DFT results

lautite (CuAsS) (space group Pnma), (010) surface, 7.7 Å film
functional: MACE-MPA-0 (machine-learned potential)
E_surf: 0.3 J/m2

CsCl-type GaIr
functional: DFT-PBEsol
unit-cell parameter a: 3.021 angstrom
crystallographic density Dx: 15.77 g cm⁻³
average distance from each atom to its closest neighbor: 2.617 angstrom
mean nearest-neighbour (NN) distance of gallium for a coordination number of 8: 2.617 angstrom
experiment: a = 3.004 Å (CsCl type)

orthorhombic TiNbSi4 (titanium niobium silicide) (space group F222), (110) facet, 8.3 Å film
functional: DFT-PBEsol
work function φ: 4.3 eV

PtNiGeSi (space group P21/m), (010) surface, 7.1 Å film
functional: PW91
mean density of states in a window of roughly ±0.2 eV centred on EF: 0.440 states/eV per atom

delafossite PdCoO2 (space group R-3m), neutral O interstitial, 28-atom cell
functional: DFT-PBE
maximum host-atom displacement: 0.267 angstrom

Co2AgCu (space group Cm), (010) surface, 7.7 Å film
functional: DFT-PBEsol
net magnetic moment μ: 0.8 μB/atom

tetragonal ordered Mg0.5Cd0.5GeP2 (space group I-4)
functional: DFT-PBEsol
ε∞ (isotropic average): 11.05
long-wavelength index of refraction (isotropic average): 3.325

rutile (O2Ti), (100) facet, 9.2 Å film
functional: DFT-r2SCAN
computed smallest direct gap: 2.773 eV
experiment: bulk O2Ti (rutile, P42/mnm): smallest direct gap = 3.2 eV

rhombohedral AsCd2Cl (space group R3m)
functional: DFT-PBEsol
K0: 33 GPa

rhombohedral BiSbSnTe4 (space group R3m), freestanding sheet, 1 layer
functional: optB88-vdW
remark: doubtful
E_vac − E_CBM: 4.5 eV

trigonal CaInAl2As (calcium indium aluminum arsenide) (space group P3m1)
functional: DFT-PBE
mean density of states in a window of roughly ±0.2 eV centred on EF: 0.393 states/eV per atom

rhombohedral ordered RuGe0.25Si0.75 (space group R3), Mn(Ru) defect (next to 1 Ge, 6 Ru and 6 Si), 25% Mn
functional: DFT-PBEsol
net spin magnetisation per cell: 1 μB
largest atomic spin magnetic moment: 1.105 μB